Computed values

- In2O3 in the amorphous state, O atom (bonded to 4 In; 3.69 Å from the defect) at interstitial H (charge +1; as a hydroxyl; nearest metals In at 2.6 Å, In at 2.7 Å, In at 2.8 Å, In at 2.9 Å and In at 2.9 Å): r2SCAN (remark: such values missed their lab check; a learned potential made the glass) ¹⁷O QCC (C_Q) -2.11 MHz, electric-field-gradient (EFG) asymmetry η 0.24
- gaseous MnEt(CO)4⁺, doublet, cation of: tetracarbonyl(ethyl)manganese: ωB97X-D3(BJ) Hirshfeld atomic charge of Mn 0.10 e, Hirshfeld fragment charge of C2H5 0.21 e, lowest CO ligand charge (Hirshfeld) 0.16 e, highest Hirshfeld charge on any carbonyl ligand 0.20 e, spin population (Hirshfeld) of the manganese atom 0.96, spin population (Hirshfeld) of the ethyl fragment -0.02
- SiH2(SiH3)-H + H3O⁺ (aq), acid hydrolysis of the Si-H bond (Si cluster), 3 extra explicit H2O, [etchant] = 1 M, direct route, no adduct: ωB97M-V/C-PCM//B3LYP-D4 (remark: this method missed its lab check; the change with temperature is unreliable; probably too high, as the hydronium must stay beside the bond) log10 of the Eyring rate constant per bond (s⁻¹) at 80 °C and 1 M etchant -8.2, log10 of the Eyring rate constant per bond (s⁻¹) at 160 °C and 1 M etchant -6.0
- wurtzite GaN, fluorine on the nitrogen site adjacent to the gallium vacancy (FN–VGa), most stable configuration of each charge state: DD-r²SCAN (remark: the spin is unsure; not checked against measurements) (0/+1) defect level above the top of the valence band 1.40 eV, pressure coefficient of the (+1/0) transition level relative to the valence band maximum -6 meV/GPa, shift per unit pressure of the (+1/0) trap depth measured from the conduction band edge, EC − ET 44 meV/GPa
- reaction Cu(Me-amd)* + H* → Cu* + HMe-amd* on Al/Cu-terminated θ-CuAl2(101), HMe-amd: N,N'-dimethylacetamidine, Me-amd: N,N'-dimethylacetamidinate: RPBE//rev-vdW-DF2 (remark: this method puts whole depositions too far uphill) reaction energy at infinite separation of the adsorbed species 0.30 eV
- gas-phase dissociation V(NtBu)Br3⁺ → VBr3 + NtBu⁺ (rearranged): ωB97M-V//ωB97X-D3(BJ) (remark: not checked against measurements; the double hybrid and the other functionals disagree) 0 K dissociation energy 0.00 eV
- diffusion of the pair of substitutional Zn and a vacancy on Al sites along the Σ3 (112)[1-10] symmetric tilt grain boundary in CsCl-type IrAl: PBEsol (remark: not checked against measurements) migration barrier Em, [1-10] direction 2.22 eV, migration barrier Em, [11-1] direction 3.03 eV, minimum migration barrier over directions, relative to the bulk value -0.30 eV, migration barrier in the easiest direction minus the bulk's, plus the segregation energy 0.04 eV
- Si substituting for W at the (211) twin boundary in C11b WSi2, substituting on the most compressed W site, one antisite atom per 0.85 nm²: r2SCAN (remark: not checked against measurements) bulk-to-segregation-site energy difference for the solute, substitutional in bulk WSi2 as reference (negative = exothermic segregation) -0.96 eV
- V in Im-3m, F migration by the interstitial mechanism: RPBE on rescaled r²SCAN geometries (remark: not checked against measurements; run without spin, though r2SCAN would give the crystal moments) classical energy barrier to three-dimensional migration (no ZPE) 0.54 eV, energy barrier to diffusion in 3D with zero-point vibrational energy from r2SCAN 0.53 eV
- amorphous In-Ga oxide (In:Ga = 1:2), O atom (bonded to 3 Ga; to 1 In and 2 Ga without the defect; 1.74 Å from the defect) at interstitial H (charge -1; as a hydroxyl; nearest metals Ga at 2.4 Å, In at 2.7 Å, Ga at 2.8 Å, Ga at 3.1 Å and Ga at 3.2 Å): r2SCAN (remark: such values missed their lab check; a learned potential made the glass; metals trap two of the electrons, and in HSE06 such forms are almost never as stable as charge +1; includes a lasting rearrangement of the glass) ¹⁷O QCC (C_Q) 4.13 MHz, electric-field-gradient (EFG) asymmetry η 0.36
- the reaction Ir(C2H4)2(acac)* → Ir(C2H4)(acac)* + C2H4* on Ir(111) precovered with 5.6 CO per nm², 1.61 nm² cell, acac: acetylacetonate: RPBE//rev-vdW-DF2 (remark: the reactant is unbound in this method, so this means little) energy barrier for the surface reaction from the adsorbed initial state 0.60 eV
- the aqueous cleavage of the Hf-O bond of Hf(OSiH3)2(OH)-OSiH3 (a cluster model of a silicate of Hf) by HCl, 3 further explicit waters, etchant at 1 mol/L, its parts already together, a path on which the metal first binds the new group: r²SCAN-D4/SMD//B3LYP-D4 (remark: this method missed its lab check; includes the metal's uptake of water; the metal may hold too few waters; forms with a further bridge, which can be much lower, were left out) Gibbs free energy of the product complex relative to the separated reactants at 25 °C -44.5 kJ mol⁻¹
- a Si vacancy near the interface of pseudomorphic Ge on Si(001), 0.7 Å into the Si from interface 1, at a site bonded to 2 Ge + 2 Si: HISS (remark: one site in one model; a nearby site is lower; a lower state of another sort isn't counted; the same calculation in HSE06 missed its lab check) spacing of the (q/q−1) and (q+1/q) charge transition levels, U_eff = ε(q/q−1) − ε(q+1/q), at q = -1 0.41 eV
- amorphous phase of In-Ga-Zn-O with 2:1:3 cation stoichiometry, O atom (bonded to 2 In and 1 Ga; 2.85 Å from the defect) at interstitial H (charge -1; as a hydroxyl; nearest metals Zn at 2.4 Å, Zn at 2.5 Å, Ga at 2.5 Å, In at 2.8 Å and Ga at 3.0 Å): r2SCAN (remark: such values missed their lab check; a learned potential made the glass; metals trap two of the electrons, and in HSE06 such forms are almost never as stable as charge +1; includes a lasting rearrangement of the glass) ¹⁷O QCC (C_Q) 5.98 MHz, electric-field-gradient (EFG) asymmetry η 0.24
- amorphous In-Ga-Zn oxide (In:Ga:Zn = 3:2:1), O atom (bonded to 3 In and 1 Ga at 1.98 to 2.31 Å), defect-free, quenched sample 5: HSE06 on r²SCAN geometries (remark: such values missed their lab check; a learned potential made the glass) ¹⁷O QCC (C_Q) 1.94 MHz
- bilayer of GaSe-type Ga2SSe (Se-Ga-Ga-S from the bottom) on GaS sliding from AbbA BccB to AbbA CaaC stacking, registry given bottom first, anions in caps, strained to a shared lattice constant a: r²SCAN+rVV10 (remark: not checked against measurements) interlayer binding energy (in AbbA CaaC stacking) 15.25 meV/Å², sliding barrier (out of AbbA CaaC stacking) 13.45 meV per unit cell, sliding barrier per area (out of AbbA CaaC stacking) 1.187 meV/Å², sliding barrier (out of AbbA BccB stacking) 11.49 meV per unit cell